r2SCAN+rVV10 predicts that monoclinic FeTa₂Te₆ (C2/m) has a maximum local moment m_max of 2.74 μ_B, a net magnetization of 0.00 T, a magnitude of the spin polarization at the Fermi level of 0.00 % and an energy change from FM to the most stable non-FM ordering of -9.6 meV per magnetic atom.